First-principles data

r²SCAN predicts that ordered Rb0.5Li0.5Cl (P4/nmm) (+2.4% [001] uniaxial strain) has a mean transverse strain of -0.208 %.
r²SCAN predicts that Ga3AlN4 (I-42m) (-4.5% uniaxial strain along [001]) has a mean transverse strain of 1.665 %.
r²SCAN gives Zn3Ga2Se6 (R3) (+2% [0001] uniaxial strain) a mean transverse strain of -0.388 %.
r²SCAN predicts that alpha-quartz SiO2 (+0.5% [0001] uniaxial strain) has a mean transverse strain of -0.059 %.
r²SCAN+D3(BJ) predicts that Mo3SnS7Te (P3m1) (+0.5% uniaxial strain along [1-100]) has a mean transverse strain of -0.098 %.
r²SCAN+D3(BJ) predicts that ordered TiS1.25Te0.75 (P3m1) (+1.2% [11-20] uniaxial strain) has a mean transverse strain of -0.293 %.
r²SCAN predicts that Ba2CoGa (R3m) (-0.5% [11-20] uniaxial strain) has a mean transverse strain of 0.209 %.
r²SCAN gives ReB2-type RuB2 (P63/mmc) (-1% uniaxial strain along [0001]) a mean transverse strain of 0.268 %.
HSE predicts that CsAcSeTe (R3m) (-1.6% [0001] uniaxial strain) has a mean transverse strain of 0.410 %.
r²SCAN predicts that CaYPt2 (P4/mmm) (-1.5% [001] uniaxial strain) has a mean transverse strain of 0.410 %.
r²SCAN gives hexagonal La2O3 (P-3m1) (-1% uniaxial strain along [1-100]) a mean transverse strain of 0.447 %.
r²SCAN gives Si5C3 (R3m) (-1% [0001] uniaxial strain) a mean transverse strain of 0.273 %.
r²SCAN gives ScInAlN3 (P3m1) (-1.5% [1-100] uniaxial strain) a mean transverse strain of 0.375 %.
r²SCAN+D3(BJ) predicts that Hf2TiSe3Te3 (P3m1) (+3% [11-20] uniaxial strain) has a mean transverse strain of -0.594 %.
rev-vdW-DF2 predicts that rhombohedral WS2 (+1.2% [1-100] uniaxial strain) has a mean transverse strain of -0.263 %.
r²SCAN gives TiNbMoZn (P4mm) (-3% [001] uniaxial strain) a mean transverse strain of 0.843 %.
r²SCAN gives ordered Ba0.5Sr0.5SeO3 (R-3) (+1% [1-100] uniaxial strain) a mean transverse strain of -0.453 %.
r²SCAN gives TiSi2C3 (P3m1) (-3% [0001] uniaxial strain) a mean transverse strain of 0.567 %.
r²SCAN gives Sc2MnAgC (P4/mmm) (+1.5% [001] uniaxial strain) a mean transverse strain of -0.275 %.
r²SCAN gives Na3In2GaO6 (P-31m) (-1% [0001] uniaxial strain) a mean transverse strain of 0.059 %.
r²SCAN predicts that Na2PbHgCl6 (R3) (-0.75% [1-100] uniaxial strain) has a mean transverse strain of 0.293 %.
r²SCAN predicts that WPd3 (I4/mmm) (+1% uniaxial strain along [110]) has a mean transverse strain of -0.311 %.
r²SCAN predicts that WRu2Ni (P4/mmm) (-2% [001] uniaxial strain) has a mean transverse strain of 0.807 %.
r²SCAN+D3(BJ) gives SnSTe (P63mc) (-1% [1-100] uniaxial strain) a mean transverse strain of 0.411 %.
r²SCAN gives HgGa4Sb4Te (R3m) (+2% [11-20] uniaxial strain) a mean transverse strain of -0.470 %.
r²SCAN predicts that Zr2PdAl3 (R-3m) (+3% [1-100] uniaxial strain) has a mean transverse strain of -0.623 %.
r²SCAN gives β-Si3N4 (P63/m) (-2% uniaxial strain along [0001]) a mean transverse strain of 0.353 %.
r²SCAN gives Ti4ZnInN2 (P-6m2) (-1% uniaxial strain along [1-100]) a mean transverse strain of 0.212 %.
r²SCAN predicts that Al5As4Sb (I-4) (+0.8% uniaxial strain along [001]) has a mean transverse strain of -0.254 %.
r²SCAN predicts that AlSiCN (P3m1) (-0.8% [11-20] uniaxial strain) has a mean transverse strain of 0.145 %.
r²SCAN predicts that Ru (+1.5% [11-20] uniaxial strain) has a mean transverse strain of -0.345 %.
r²SCAN+D3(BJ) gives ordered Ge0.5Si0.5C (P-6m2) (+1% [1-100] uniaxial strain) a mean transverse strain of -0.141 %.